crystal	case	functional	remark	γ_surf (mean of both faces) [J/m²]	magnitude of the vacuum-level step across the film [eV]
free-standing (112) slab of tetragonal (P42/nmc) Hf0.5Zr0.5O2 with 7 cation layers	indexed on a 3.6 × 3.6 × 5.2 Å cell, Hf and Zr in alternate planes, bare	LDA on r²SCAN+rVV10 geometries	not checked against measurements; it may have no barrier to the lower form; only metastable	1.8	0.12